Computed values

CHF3 adsorbed on the clean Ni(111) surface, coverage 1.20 × 10¹⁴ cm⁻², molecular state
functional: r²SCAN+rVV10
remark: this method missed its lab check
adsorption energy (negative if bound): -0.26 eV

Si2Cl6 adsorbed on Co/Si-terminated CoSi(100) precovered with 2.6 Me-amd per nm², 1.56 nm² cell, Me-amd: N,N'-dimethylacetamidinate
functional: rev-vdW-DF2
remark: this method missed its lab check on clean surfaces
adsorption energy (negative if bound): -1.34 eV

CO adsorbed on β-Si3N4(0001) with 6.0 Cl and 6.0 NH per nm², coverage 0.67 per nm², intact
functional: HSE06-D3//r²SCAN+rVV10
remark: not checked against measurements
adsorption energy (negative if bound): -0.12 eV

SiHMe3 adsorbed on GaN(0001), with NH2 on three in four of the top Ga atoms and NH3 on the rest, coverage 0.95 × 10¹⁴ cm⁻², molecular state
functional: HSE06-D3//r²SCAN+rVV10
remark: not checked against measurements; the slab has an unscreened polarization field
adsorption energy (negative if bound): -0.41 eV

adsorbed SiH3N(CH3)2 on Si-terminated NbSi2(10-12) carrying 16.9 pre-adsorbed Nb per nm², A = 1.53 nm²
functional: r²SCAN+rVV10//rev-vdW-DF2
remark: the same calculation in rev-vdW-DF2 missed its lab check on clean surfaces; the surface itself rearranges; the layer rearranges into a lower form than its reference; an adsorbed state may be short-lived; it may split as it lands; the layer is metastable
adsorption energy (negative if bound): -3.51 eV

Ir(EtCp)(cod) adsorbed on Ir(211) precovered with 7.7 CO per nm², 1.82 nm² cell, cod: 1,5-cyclooctadiene
functional: RPBE//rev-vdW-DF2
remark: the same calculation in rev-vdW-DF2 missed its lab check on clean surfaces
adsorption energy (negative if bound): 0.78 eV

XeF2 on clean MgO(100), coverage 0.71 × 10¹⁴ cm⁻², molecular state
functional: HSE06-D3//r²SCAN+rVV10
remark: not checked against measurements; at best metastable, as a reacted form is lower in r2SCAN+rVV10
adsorption energy (negative if bound): -0.59 eV

(CH3)3SiCl adsorbed on the clean NiO(100) surface, coverage 0.73 × 10¹⁴ cm⁻², molecular state
functional: r²SCAN+rVV10 in VASP
remark: not checked against measurements; no Hubbard U
adsorption energy (negative if bound): -0.80 eV

HCHO on Rh(111) with 1.9 preadsorbed MeCp ligands per nm², A = 1.57 nm²
functional: RPBE//rev-vdW-DF2
remark: the same calculation in rev-vdW-DF2 missed its lab check on clean surfaces
adsorption energy (negative if bound): -0.31 eV

atomic Cl adsorbate on the Si termination of TaSi2(10-12) after preadsorption of Ta to an areal density of 17.7 atoms/nm², A = 1.53 nm²
functional: optB88-vdW//rev-vdW-DF2
remark: the same calculation in rev-vdW-DF2 missed its lab check on clean surfaces; the surface itself rearranges; an adsorbed state may be short-lived; the layer has a lower arrangement that the search missed
adsorption energy (negative if bound): -4.96 eV

I atom adsorbed on the Pt(111) surface
functional: r²SCAN+rVV10//rev-vdW-DF2
remark: the same calculation in rev-vdW-DF2 missed its lab check
adsorption energy (negative if bound): -3.25 eV
formation energy (against HI(g) and H2(g)): -2.16 eV

tBuNH2 adsorbed on Si(111), with one H on each top Si atom, coverage 0.87 × 10¹⁴ cm⁻², molecular state
functional: HSE06-D3//r²SCAN+rVV10
remark: not checked against measurements
adsorption energy (negative if bound): -0.31 eV

atomic Cl adsorbed on Si-terminated Mo3Si(110) precovered with 4.4 Cl per nm², A = 1.35 nm²
functional: optB88-vdW//rev-vdW-DF2
remark: the same calculation in rev-vdW-DF2 missed its lab check on clean surfaces
adsorption energy (negative if bound): -3.39 eV
change in adsorption energy from the clean surface (positive if weaker): -0.08 eV

(H3Si)3N adsorbed on pristine Cu(100), coverage 0.99 × 10¹⁴ cm⁻², molecular state
functional: r²SCAN+rVV10
remark: this method missed its lab check; at best metastable, as a reacted form is lower in r2SCAN+rVV10
adsorption energy (negative if bound): -1.60 eV

iPrOH adsorbed on bare wurtzite ZnO(10-10), coverage 0.75 per nm², intact
functional: RPBE-D3//r²SCAN+rVV10
adsorption energy (negative if bound): -1.52 eV

MeOH adsorbed on AlN(0001), with three F for every four top Al atoms, coverage 1.00 × 10¹⁴ cm⁻², molecular state
functional: HSE06-D3//r²SCAN+rVV10
remark: not checked against measurements; the slab has an unscreened polarization field; a bond of the surface opens
adsorption energy (negative if bound): -2.46 eV

H2O on Ru(0001) in the presence of preadsorbed acac (2.5 ligands/nm²), 1.59 nm² cell, acac: acetylacetonate
functional: RPBE//rev-vdW-DF2
remark: the same calculation in rev-vdW-DF2 missed its lab check on clean surfaces
adsorption energy (negative if bound): -0.37 eV

adsorbed SiH4 on Si-terminated NiSi2(111) carrying 13.0 pre-adsorbed Ni per nm², A = 1.15 nm²
functional: RPBE//rev-vdW-DF2
remark: the same calculation in rev-vdW-DF2 missed its lab check on clean surfaces
adsorption energy (negative if bound): -0.96 eV

Co(CO)4_ad on the CoAl(110) facet terminated by both Al and Co and already bearing CO at a surface density of 4.4 nm⁻², A = 0.91 nm²
functional: r²SCAN+rVV10//rev-vdW-DF2
remark: the same calculation in rev-vdW-DF2 missed its lab check on clean surfaces; an adsorbed state may be short-lived; it may split as it lands; the slab's lower magnetic state isn't used
adsorption energy (negative if bound): -3.85 eV
change in adsorption energy from the clean surface (positive if weaker): 0.22 eV

Si3H8 adsorbed on Si-terminated PtSi(011) (axes b < a < c) precovered with 4.4 PF3 per nm², A = 1.58 nm²
functional: rev-vdW-DF2
remark: this method missed its lab check on clean surfaces; the layer has a lower arrangement that the search missed; the search may have missed a lower arrangement of the layer
adsorption energy (negative if bound): -0.51 eV
change in adsorption energy from the clean surface (positive if weaker): -0.03 eV

Hf(NMe2)4 adsorbed on bare WC(0001), ending in W, coverage 1.14 × 10¹⁴ cm⁻², molecular state
functional: rev-vdW-DF2
remark: the same calculation in r2SCAN+rVV10 missed its lab check; at best metastable, as a reacted form is lower in r2SCAN+rVV10
adsorption energy (negative if bound): -3.63 eV

WF6 adsorbed on Ge(100)-(2×1), with one SH and one H on each dimer, and every SH on the same side of the row, coverage 0.78 per nm², intact
functional: RPBE-D3//r²SCAN+rVV10
remark: not checked against measurements; the gap nearly closes, so it's sensitive to the cell and method
adsorption energy (negative if bound): -0.33 eV

Al(EtCp)Cl2 adsorbed on Al-terminated NiAl(100)
functional: optB88-vdW//rev-vdW-DF2
remark: the same calculation in rev-vdW-DF2 missed its lab check; an adsorbate's ring lies on the surface, and has nearly left its metal
adsorption energy (negative if bound): -3.40 eV
formation energy (against Al(s), CH4(g), HCl(g) and H2(g)): 1.09 eV

adsorbed CoCl2 on Si-terminated CoSi2(111) carrying 6.3 pre-adsorbed I per nm², A = 1.12 nm²
functional: r²SCAN+rVV10//rev-vdW-DF2
remark: the same calculation in rev-vdW-DF2 missed its lab check on clean surfaces; the layer rearranges into a lower form than its reference
adsorption energy (negative if bound): -2.16 eV
change in adsorption energy from the clean surface (positive if weaker): 0.83 eV

N(CH3)3 adsorbed on Al-terminated Ni2Al3(10-11)
functional: rev-vdW-DF2
remark: this method missed its lab check
adsorption energy (negative if bound): -1.11 eV
formation energy (against CH4(g), NH3(g) and H2(g)): 1.52 eV

NH3 adsorbed on Cl-precovered Mo(321) with 7.2 Cl atoms per nm², A = 1.11 nm²
functional: rev-vdW-DF2
remark: this method missed its lab check on clean surfaces
adsorption energy (negative if bound): -1.17 eV
change in adsorption energy from the clean surface (positive if weaker): 0.02 eV

HF on Ru/Si-terminated RuSi(110) (CsCl type) with 15.4 F/nm² precoverage, A = 0.97 nm²
functional: r²SCAN+rVV10//rev-vdW-DF2
remark: the same calculation in rev-vdW-DF2 missed its lab check on clean surfaces; the surface itself rearranges; the layer rearranges into a lower form than its reference; an adsorbed state may be short-lived; the layer has a lower arrangement that the search missed; the search may have missed a lower arrangement of the layer; may include a further rebuilding of the surface; the layer is metastable
adsorption energy (negative if bound): -0.24 eV
change in adsorption energy from the clean surface (positive if weaker): -0.03 eV

ZrCl4 adsorbed on α-cristobalite SiO2(101) with 4.9 Cl per nm², coverage 0.61 × 10¹⁴ cm⁻², molecular state
functional: rev-vdW-DF2//r²SCAN+rVV10
remark: not checked against measurements
adsorption energy (negative if bound): -0.31 eV

CuI on CH3CH(CH2)CH3-covered, Al-terminated θ-CuAl2(001) (CH3CH(CH2)CH3 coverage 3.4 nm⁻²), A = 1.46 nm²
functional: r²SCAN+rVV10//rev-vdW-DF2
remark: the same calculation in rev-vdW-DF2 missed its lab check on clean surfaces; the surface itself rearranges
adsorption energy (negative if bound): -3.66 eV
change in adsorption energy from the clean surface (positive if weaker): -0.15 eV

RhF6 adsorbed on Si-terminated MnP-type RhSi(011) (axes b < a < c) precovered with 7.6 CH3 per nm², A = 1.58 nm²
functional: RPBE//rev-vdW-DF2
remark: the same calculation in rev-vdW-DF2 missed its lab check on clean surfaces; the layer rearranges into a higher form than its reference, and a lower one may exist; the search may have missed a lower arrangement of the layer
adsorption energy (negative if bound): -2.73 eV

SiH3Cl on Si-terminated C54 TiSi2(111) with a preadsorbed fluorine density of 15.4 × 10¹⁴ atoms/cm², A = 1.36 nm²
functional: RPBE//rev-vdW-DF2
remark: the same calculation in rev-vdW-DF2 missed its lab check on clean surfaces; the surface itself rearranges; the layer rearranges into a lower form than its reference; the layer has a lower arrangement that the search missed; may include a further rebuilding of the surface
adsorption energy (negative if bound): 0.09 eV

C2H4 on the chlorinated monoclinic HfO2(-111) slab, terminal Cl at 2.3 nm⁻² and bridging Cl at 6.9 nm⁻², coverage 0.76 × 10¹⁴ cm⁻², molecular state
functional: HSE06-D3//r²SCAN+rVV10
remark: not checked against measurements
adsorption energy (negative if bound): -0.31 eV